Relaxed structures from a DFT study of Na on Cd's site at the Te core of the Frank partial of interstitial type in CdTe (F-43m)

They can include metastable forms and reference structures, such as a clean host or a free molecule. Learned potentials proposed many of the starting structures, and made any amorphous part.

The defect in the dipole's cell (Cd311NaTe312, net moment 1 μB), relaxed in r2SCAN:
624
Lattice="24.1519 -24.6526 0.0031 23.9229 24.6526 -0.1369 0 0 18.5481" pbc="T T T"
Cd 41.647 2.281 -0.1
Te 25.303 3.312 -0.051
Te 33.537 3.328 -0.062
Cd 28.022 4.234 -0.051
Cd 35.847 5.059 -0.054
Te 19.876 7.145 -0.06
Te 28.043 7.09 -0.08
Cd 22.596 8.012 -0.069
Cd 30.715 8.113 -0.103
Cd 38.487 9.285 -0.134
Te 22.68 10.865 -0.087
Te 30.764 10.984 -0.113
Cd 25.372 11.795 -0.098
Cd 17.383 12.169 -0.07
Cd 28.081 15.637 -0.12
Te 28.075 18.472 -0.131
Cd 30.631 -14.79 -0.033
Te 14.686 -12.529 0.012
Te 30.628 -11.964 -0.036
Te 22.633 -11.828 -0.029
Cd 33.395 -11.359 -0.043
Cd 17.251 -11.255 -0.007
Cd 25.304 -10.854 -0.036
Te 9.504 -9.485 0.006
Te 33.351 -8.498 -0.036
Te 17.356 -8.409 0
Cd 12.047 -8.155 0.027
Te 25.338 -8.011 -0.034
Cd 36.126 -7.955 -0.017
Cd 19.931 -7.161 -0.023
Cd 28.041 -7.113 -0.036
Te 12.192 -5.329 0.049
Cd 6.757 -5.074 0.023
Te 36.077 -5.067 0.025
Te 19.957 -4.3 -0.021
Te 28.102 -4.26 -0.031
Cd 30.839 -3.425 -0.023
Cd 22.632 -3.306 -0.029
Te 6.736 -2.265 0.013
Cd 4.082 -1.374 0.005
Te 30.859 -0.537 0.008
Te 22.609 -0.448 -0.036
Cd 17.028 0.354 -0.046
Cd 33.575 0.374 -0.015
Cd 25.329 0.459 -0.026
Te 17.002 3.359 -0.037
Cd 19.733 4.26 -0.049
Te 11.835 8.443 -0.028
Cd 14.661 8.742 -0.036
Te 14.604 11.622 -0.042
Cd 11.67 5.654 0.145
Cd 37.739 1.974 1.093
Cd 40.522 -1.395 2.014
Te 43.134 -2.358 2.122
Cd 13.629 -1.038 2.137
Te 7.993 1.572 2.098
Cd 45.501 2.395 2.135
Te 12.85 4.073 2.144
Cd 7.796 6.02 2.149
Te 40.236 -5.819 2.193
Cd 42.992 -5.167 2.177
Te 15.987 -4.666 2.245
Te 40.344 1.389 2.21
Cd 5.329 2.399 2.225
Te 37.388 4.502 2.241
Cd 15.625 4.576 2.224
Cd 39.951 5.763 2.154
Te 32.102 7.189 2.215
Cd 26.665 8.017 2.238
Cd 34.557 8.69 2.164
Te 26.73 10.866 2.219
Te 18.631 11.07 2.245
Te 34.689 11.533 2.188
Cd 21.362 11.856 2.229
Cd 29.394 11.896 2.205
Te 21.405 14.694 2.208
Te 29.456 14.748 2.195
Cd 24.097 15.598 2.2
Cd 16.073 16.013 2.224
Cd 32.04 15.971 2.191
Te 24.103 18.431 2.179
Cd 26.756 19.422 2.185
Cd 24.136 23.232 2.158
Te 24.207 -23.252 2.278
Te 21.388 -19.444 2.295
Cd 24.021 -18.427 2.286
Te 16.009 -16.075 2.313
Te 31.93 -15.806 2.26
Te 23.963 -15.599 2.289
Cd 18.608 -14.904 2.3
Cd 26.628 -14.645 2.271
Te 34.678 -12.387 2.289
Te 18.654 -12.071 2.306
Te 26.633 -11.811 2.283
Cd 13.289 -11.747 2.332
Cd 21.267 -10.927 2.291
Cd 29.336 -10.942 2.278
Te 37.414 -9.055 2.296
Te 21.309 -8.079 2.292
Te 29.364 -8.101 2.283
Cd 15.939 -7.524 2.283
Cd 32.113 -7.359 2.277
Cd 23.98 -7.082 2.287
Te 8.209 -5.854 2.317
Te 32.147 -4.484 2.294
Te 24.024 -4.232 2.284
Cd 18.544 -3.384 2.292
Cd 26.73 -3.318 2.289
Te 2.845 -2.398 2.328
Cd 7.944 -1.179 2.314
Te 18.483 -0.498 2.28
Te 26.745 -0.463 2.29
Cd 29.467 0.439 2.322
Cd 21.188 0.474 2.276
Te 21.153 3.336 2.272
Te 29.432 3.302 2.269
Cd 23.891 4.223 2.269
Cd 32.123 4.291 2.251
Te 5.084 5.223 2.268
Te 23.963 7.076 2.251
Te 15.826 7.496 2.269
Cd 18.576 8.208 2.253
Cd 10.541 9.428 2.31
Cd 13.326 12.727 2.278
Te 13.426 -8.909 2.36
Cd 10.773 -4.562 2.359
Cd 34.927 -3.812 2.359
Te 10.819 -1.723 2.438
Te 34.912 -0.856 2.352
Cd 37.093 -0.016 4.035
Te 39.074 -2.066 4.342
Cd 44.401 -1.419 4.45
Cd 11.735 5.404 4.357
Cd 38.906 -4.858 4.51
Te 3.967 1.442 4.532
Te 44.28 1.389 4.462
Te 41.38 5.074 4.482
Te 35.963 7.915 4.479
Cd 30.716 8.114 4.533
Cd 38.493 9.275 4.495
Te 22.675 10.858 4.546
Te 30.764 10.985 4.523
Cd 25.367 11.792 4.535
Cd 33.295 12.332 4.507
Te 25.421 14.635 4.516
Te 17.362 14.985 4.542
Cd 28.084 15.633 4.512
Cd 20.109 15.689 4.525
Te 20.128 18.511 4.496
Te 28.091 18.471 4.497
Cd 22.811 19.408 4.498
Te 22.87 22.239 4.473
Cd 25.482 -22.238 4.573
Te 25.303 -19.411 4.601
Cd 20.076 -18.524 4.618
Cd 27.953 -18.448 4.571
Te 20.005 -15.713 4.62
Te 27.92 -15.623 4.592
Cd 30.618 -14.797 4.551
Cd 22.64 -14.657 4.61
Te 14.699 -12.538 4.635
Te 30.627 -11.967 4.588
Te 22.633 -11.823 4.613
Cd 33.384 -11.321 4.596
Cd 17.25 -11.229 4.612
Cd 25.306 -10.855 4.603
Te 33.35 -8.472 4.6
Te 17.336 -8.381 4.6
Te 25.341 -8.012 4.606
Cd 36.13 -7.949 4.619
Cd 19.927 -7.172 4.608
Cd 28.045 -7.113 4.604
Cd 6.784 -5.099 4.626
Te 19.961 -4.31 4.592
Te 28.102 -4.26 4.609
Cd 14.675 -3.91 4.641
Cd 30.84 -3.428 4.613
Cd 22.634 -3.308 4.597
Te 6.798 -2.276 4.639
Cd 4.13 -1.372 4.633
Te 22.615 -0.451 4.587
Te 30.858 -0.539 4.646
Cd 17.081 0.411 4.613
Cd 33.574 0.375 4.623
Cd 25.334 0.456 4.604
Cd 8.843 2.316 4.61
Cd 41.632 2.281 4.56
Te 25.308 3.309 4.587
Te 33.538 3.33 4.573
Te 16.954 3.366 4.558
Cd 19.706 4.249 4.581
Cd 28.026 4.234 4.586
Te 8.94 5.141 4.587
Cd 35.845 5.066 4.581
Te 19.857 7.134 4.575
Te 28.045 7.089 4.556
Cd 22.581 8.005 4.566
Te 11.825 8.271 4.579
Cd 14.622 8.721 4.57
Te 14.583 11.594 4.595
Cd 17.363 12.147 4.561
Te 9.503 -9.481 4.651
Cd 12.023 -8.101 4.672
Te 12.123 -5.268 4.738
Te 36.081 -5.061 4.662
Te 14.56 -1.057 4.718
Te 11.626 1.771 4.953
Cd 11.486 -1.078 5.07
Cd 37.725 1.987 5.696
Cd 40.513 -1.392 6.658
Te 40.234 -5.815 6.828
Cd 42.988 -5.163 6.816
Te 43.126 -2.354 6.769
Cd 45.543 2.389 6.771
Cd 39.945 5.771 6.795
Cd 34.558 8.683 6.801
Cd 10.532 9.415 6.844
Te 34.688 11.525 6.822
Cd 29.39 11.889 6.841
Te 21.41 14.693 6.841
Te 29.445 14.74 6.833
Cd 24.102 15.597 6.834
Cd 32.026 15.96 6.833
Te 24.116 18.431 6.813
Cd 26.773 19.417 6.815
Cd 24.144 23.244 6.78
Te 24.258 -23.237 6.917
Te 21.393 -19.45 6.932
Te 29.201 -19.394 6.921
Cd 24.02 -18.426 6.916
Te 31.901 -15.706 6.903
Te 23.97 -15.599 6.927
Cd 18.601 -14.891 6.933
Cd 26.636 -14.645 6.918
Te 34.684 -12.388 6.896
Te 18.643 -12.057 6.933
Cd 13.293 -11.771 6.949
Te 26.636 -11.811 6.922
Cd 29.341 -10.952 6.909
Cd 21.262 -10.924 6.932
Te 37.416 -9.049 6.931
Te 21.302 -8.076 6.929
Te 29.369 -8.107 6.92
Cd 15.966 -7.592 6.947
Cd 32.114 -7.351 6.922
Cd 23.975 -7.08 6.923
Te 16.077 -4.742 6.939
Te 32.15 -4.478 6.933
Te 24.014 -4.229 6.921
Cd 18.594 -3.379 6.915
Cd 26.723 -3.319 6.927
Te 2.853 -2.398 6.934
Te 18.531 -0.501 6.912
Te 26.738 -0.464 6.929
Cd 21.22 0.476 6.908
Te 7.648 1.394 6.933
Te 40.315 1.39 6.858
Cd 5.047 2.449 6.919
Te 21.152 3.338 6.897
Te 29.432 3.299 6.906
Cd 23.888 4.224 6.9
Cd 32.124 4.288 6.887
Te 37.385 4.504 6.875
Cd 7.717 6.15 6.891
Te 23.962 7.076 6.883
Te 32.101 7.186 6.851
Te 15.812 7.502 6.905
Cd 26.664 8.015 6.872
Cd 18.581 8.213 6.892
Te 26.725 10.864 6.854
Te 18.633 11.071 6.879
Cd 21.366 11.854 6.863
Cd 13.33 12.735 6.916
Cd 16.075 16.017 6.857
Te 16.004 -16.067 6.954
Te 13.437 -8.937 6.961
Te 8.159 -5.867 6.972
Cd 34.931 -3.803 6.995
Cd 8.059 -1.413 7.002
Te 34.923 -0.848 6.986
Cd 29.462 0.435 6.959
Cd 15.889 4.545 6.951
Te 12.966 4.736 7.034
Cd 10.686 -4.533 7.083
Te 10.745 -1.77 7.595
Te 12.013 2.168 7.647
Cd 37.092 -0.008 8.69
Te 14.514 -0.896 8.86
Cd 9.233 2.545 8.89
Te 39.068 -2.068 8.984
Cd 38.906 -4.859 9.149
Cd 44.416 -1.417 9.085
Te 44.294 1.392 9.091
Te 41.385 5.075 9.116
Te 35.963 7.911 9.118
Cd 38.487 9.286 9.137
Cd 33.295 12.323 9.143
Te 20.143 18.528 9.13
Te 28.071 18.463 9.145
Cd 22.827 19.421 9.129
Te 22.89 22.25 9.104
Te 25.286 -19.4 9.245
Cd 27.932 -18.435 9.245
Te 27.928 -15.614 9.245
Cd 30.622 -14.768 9.249
Cd 22.639 -14.66 9.246
Te 30.629 -11.946 9.239
Te 22.635 -11.826 9.247
Cd 33.396 -11.344 9.22
Cd 25.307 -10.853 9.241
Te 33.354 -8.486 9.234
Te 25.339 -8.011 9.241
Cd 19.931 -7.162 9.25
Cd 28.045 -7.118 9.239
Te 28.102 -4.264 9.243
Cd 14.652 -3.739 9.171
Cd 22.632 -3.308 9.244
Te 22.611 -0.45 9.237
Cd 17.041 0.318 9.243
Cd 25.331 0.457 9.247
Cd 41.645 2.283 9.183
Te 25.305 3.31 9.22
Te 33.537 3.328 9.21
Cd 28.024 4.232 9.221
Cd 19.742 4.255 9.226
Cd 35.846 5.06 9.218
Te 9.055 5.293 9.216
Te 19.866 7.14 9.21
Te 28.043 7.088 9.191
Cd 22.588 8.01 9.2
Cd 30.716 8.11 9.17
Te 11.853 8.625 9.245
Cd 14.696 8.785 9.236
Te 22.676 10.862 9.184
Te 30.763 10.981 9.159
Te 14.638 11.662 9.23
Cd 25.368 11.791 9.172
Cd 17.417 12.193 9.201
Te 25.416 14.633 9.155
Te 17.388 15.024 9.177
Cd 28.078 15.628 9.152
Cd 20.137 15.709 9.16
Cd 25.439 -22.223 9.274
Cd 20.08 -18.519 9.252
Te 20.002 -15.707 9.251
Te 14.684 -12.528 9.279
Cd 17.25 -11.257 9.262
Te 9.506 -9.494 9.282
Te 17.355 -8.411 9.264
Cd 12.055 -8.178 9.293
Cd 36.129 -7.946 9.254
Te 12.227 -5.354 9.313
Cd 6.761 -5.109 9.303
Te 36.08 -5.06 9.298
Te 19.957 -4.301 9.251
Cd 30.839 -3.427 9.25
Te 6.7 -2.293 9.315
Cd 4.046 -1.384 9.278
Te 30.859 -0.539 9.281
Cd 33.575 0.373 9.257
Te 3.915 1.432 9.275
Te 17.019 3.332 9.267
Cd 11.823 5.873 9.479
Cd 37.732 1.98 10.363
Cd 40.519 -1.39 11.29
Te 43.132 -2.351 11.4
Cd 13.644 -1.014 11.414
Te 8.091 1.579 11.364
Cd 45.505 2.398 11.425
Te 12.884 4.185 11.392
Cd 39.949 5.767 11.43
Cd 34.558 8.685 11.437
Cd 24.128 23.236 11.439
Te 40.241 -5.808 11.465
Cd 42.997 -5.16 11.452
Te 16.001 -4.684 11.514
Cd 8.047 -1.215 11.528
Te 40.335 1.393 11.488
Cd 5.383 2.393 11.489
Te 21.166 3.336 11.544
Te 29.431 3.301 11.543
Cd 23.9 4.225 11.542
Cd 32.123 4.289 11.524
Te 37.387 4.507 11.515
Cd 15.669 4.618 11.509
Te 5.056 5.21 11.543
Te 23.966 7.077 11.517
Te 32.101 7.187 11.488
Te 15.851 7.538 11.542
Cd 26.667 8.017 11.509
Cd 18.603 8.231 11.532
Te 26.73 10.866 11.49
Te 18.651 11.09 11.521
Te 34.688 11.527 11.462
Cd 21.381 11.867 11.507
Cd 29.394 11.891 11.479
Cd 13.338 12.749 11.547
Te 21.415 14.704 11.483
Te 29.452 14.743 11.469
Cd 24.107 15.603 11.476
Cd 16.084 16.026 11.496
Cd 32.038 15.951 11.469
Te 24.107 18.435 11.454
Cd 26.76 19.421 11.464
Te 24.213 -23.247 11.586
Te 21.389 -19.442 11.574
Cd 24.021 -18.425 11.574
Te 16.006 -16.071 11.587
Te 31.925 -15.75 11.557
Te 23.964 -15.597 11.568
Cd 18.606 -14.902 11.575
Cd 26.628 -14.64 11.564
Te 34.682 -12.33 11.569
Te 18.652 -12.069 11.579
Cd 13.29 -11.758 11.605
Te 26.635 -11.807 11.562
Cd 21.266 -10.926 11.566
Cd 29.341 -10.946 11.566
Te 37.424 -9.034 11.567
Te 13.428 -8.921 11.634
Te 21.307 -8.078 11.566
Te 29.366 -8.104 11.561
Cd 15.941 -7.54 11.553
Cd 32.114 -7.36 11.553
Cd 23.979 -7.083 11.562
Te 8.21 -5.876 11.598
Cd 10.794 -4.645 11.628
Te 32.146 -4.485 11.569
Te 24.023 -4.232 11.558
Cd 34.925 -3.812 11.633
Cd 18.551 -3.391 11.571
Cd 26.73 -3.32 11.562
Te 2.835 -2.398 11.612
Te 34.908 -0.858 11.625
Te 18.497 -0.506 11.568
Te 26.745 -0.464 11.564
Cd 29.468 0.437 11.596
Cd 21.198 0.474 11.552
Cd 7.711 6.086 11.575
Cd 10.533 9.496 11.615
Te 10.853 -1.817 11.685
Cd 37.09 -0.016 13.304
Te 39.071 -2.066 13.617
Cd 11.774 5.502 13.601
Cd 44.4 -1.419 13.73
Te 44.271 1.389 13.742
Cd 38.907 -4.857 13.784
Te 4.051 1.454 13.815
Cd 41.623 2.282 13.838
Te 33.536 3.329 13.848
Te 16.975 3.378 13.826
Te 41.379 5.076 13.757
Te 19.879 7.145 13.848
Te 28.045 7.09 13.828
Te 35.961 7.915 13.755
Cd 22.601 8.013 13.838
Cd 30.717 8.112 13.807
Cd 14.655 8.761 13.849
Cd 38.491 9.276 13.771
Te 22.689 10.867 13.823
Te 30.763 10.982 13.798
Cd 25.38 11.802 13.81
Cd 17.381 12.17 13.834
Cd 33.296 12.323 13.784
Te 25.433 14.645 13.792
Te 17.372 15.006 13.816
Cd 28.094 15.649 13.787
Cd 20.12 15.7 13.799
Te 20.132 18.52 13.771
Te 28.11 18.487 13.77
Cd 22.816 19.413 13.774
Te 22.869 22.242 13.755
Cd 25.556 -22.239 13.854
Te 25.315 -19.414 13.879
Cd 20.075 -18.523 13.896
Cd 27.967 -18.457 13.889
Te 20.003 -15.711 13.895
Te 27.929 -15.63 13.874
Cd 30.627 -14.802 13.883
Cd 22.638 -14.656 13.888
Te 14.697 -12.538 13.914
Te 30.629 -11.97 13.881
Te 22.631 -11.823 13.888
Cd 33.383 -11.314 13.893
Cd 17.248 -11.231 13.888
Cd 25.304 -10.853 13.882
Te 9.504 -9.492 13.929
Te 33.351 -8.466 13.881
Te 17.335 -8.383 13.877
Te 25.34 -8.01 13.882
Cd 36.131 -7.946 13.893
Cd 19.926 -7.173 13.885
Cd 28.044 -7.112 13.88
Cd 6.797 -5.052 13.895
Te 36.081 -5.059 13.937
Te 19.962 -4.312 13.875
Te 28.102 -4.26 13.884
Cd 14.688 -3.945 13.91
Cd 30.84 -3.429 13.888
Cd 22.635 -3.307 13.873
Te 6.836 -2.228 13.873
Cd 4.157 -1.363 13.893
Te 22.618 -0.45 13.866
Te 30.858 -0.54 13.921
Cd 17.074 0.409 13.89
Cd 33.573 0.374 13.897
Cd 25.336 0.457 13.879
Te 11.723 1.675 13.88
Te 25.31 3.311 13.862
Cd 28.028 4.234 13.86
Cd 19.723 4.258 13.851
Cd 35.843 5.066 13.855
Te 8.991 5.16 13.884
Te 11.847 8.345 13.858
Te 14.599 11.63 13.866
Cd 12.029 -8.127 13.953
Te 12.134 -5.297 14.024
Te 14.582 -1.098 13.991
Cd 8.956 2.336 13.956
Cd 11.473 -1.133 14.32
Cd 37.715 1.987 14.963
Cd 40.51 -1.393 15.933
Te 43.121 -2.357 16.045
Cd 45.559 2.388 16.036
Te 40.231 -5.817 16.103
Cd 42.986 -5.166 16.091
Te 40.303 1.388 16.133
Cd 39.942 5.771 16.07
Te 32.1 7.186 16.127
Cd 26.669 8.018 16.147
Cd 34.557 8.681 16.079
Te 26.729 10.866 16.131
Te 34.689 11.523 16.101
Cd 21.392 11.88 16.139
Cd 29.392 11.891 16.117
Te 21.422 14.715 16.118
Te 29.445 14.742 16.109
Cd 24.116 15.611 16.109
Cd 16.072 16.014 16.134
Cd 32.022 15.966 16.103
Te 24.128 18.442 16.087
Cd 26.784 19.435 16.085
Cd 24.166 23.244 16.052
Te 24.274 -23.238 16.172
Te 21.398 -19.452 16.206
Cd 24.028 -18.431 16.194
Te 16.001 -16.067 16.23
Te 31.92 -15.78 16.201
Te 23.971 -15.603 16.2
Cd 18.598 -14.889 16.208
Cd 26.64 -14.652 16.198
Te 34.683 -12.407 16.184
Te 18.64 -12.056 16.21
Cd 13.294 -11.772 16.232
Te 26.635 -11.816 16.197
Cd 21.259 -10.924 16.206
Cd 29.338 -10.949 16.194
Te 37.412 -9.053 16.206
Te 21.302 -8.076 16.205
Te 29.368 -8.106 16.197
Cd 15.969 -7.598 16.228
Cd 32.113 -7.351 16.204
Cd 23.973 -7.079 16.197
Te 8.144 -5.864 16.241
Te 16.079 -4.748 16.224
Te 32.15 -4.478 16.209
Te 24.014 -4.228 16.197
Cd 18.591 -3.374 16.194
Cd 26.723 -3.317 16.201
Te 2.88 -2.384 16.201
Cd 8.03 -1.244 16.233
Te 18.529 -0.496 16.19
Te 26.738 -0.462 16.205
Cd 29.462 0.437 16.234
Cd 21.219 0.481 16.183
Cd 5.244 2.401 16.196
Te 21.154 3.342 16.174
Te 29.431 3.301 16.182
Cd 23.89 4.227 16.176
Cd 32.123 4.289 16.163
Te 37.383 4.503 16.15
Cd 15.936 4.653 16.182
Te 13.044 4.781 16.202
Te 5.096 5.231 16.189
Te 23.967 7.079 16.16
Te 15.884 7.588 16.176
Cd 18.643 8.266 16.166
Cd 10.539 9.395 16.169
Te 18.658 11.115 16.155
Cd 13.325 12.731 16.193
Te 13.438 -8.938 16.254
Cd 10.662 -4.531 16.341
Cd 34.931 -3.805 16.271
Te 34.922 -0.848 16.263
Te 7.87 1.535 16.345
Cd 7.807 6.059 16.295
Te 12.664 2.034 16.426
Te 10.716 -1.776 16.842
Cd 37.093 -0.012 17.965
Te 14.506 -0.895 18.135
Te 39.065 -2.073 18.26
Cd 38.903 -4.866 18.426
Cd 14.627 -3.753 18.44
Cd 44.423 -1.421 18.357
Te 44.295 1.388 18.35
Na 10.127 1.87 18.425
Te 41.385 5.073 18.387
Te 35.963 7.91 18.395
Cd 33.294 12.331 18.418
Te 25.42 14.637 18.432
Cd 20.121 15.699 18.436
Te 20.138 18.52 18.404
Cd 22.823 19.417 18.401
Te 22.896 22.247 18.37
Cd 25.469 -22.229 18.522
Te 25.299 -19.405 18.517
Cd 20.08 -18.52 18.522
Cd 27.959 -18.468 18.503
Te 20.001 -15.709 18.523
Te 27.934 -15.635 18.513
Cd 22.638 -14.662 18.516
Te 3.94 1.438 18.51
Te 9.009 4.849 18.482
Te 17.372 15.005 18.453
